Computed values

crystal	system	functional	remark	ground-state IAO charge of N [e]
Si3N4 on the polar faces of Al0.25Ga0.75N	N atom (bonded to 2 Si at 1.72 to 1.76 Å and 1 Ga at 1.97 Å; 0.0 Å from the defect's centre; 1.3 Å into the amorphous Si3N4 from the interface at the metal face (0001) of Al0.25Ga0.75N) at an N dangling bond (backed by two Si and one Ga) (charge +1; 1.3 Å into the amorphous Si3N4 from the interface at the metal face (0001) of Al0.25Ga0.75N) in a stack	DFT-HSE06	one small model of the interface; includes a wider rearrangement of the stack	-0.99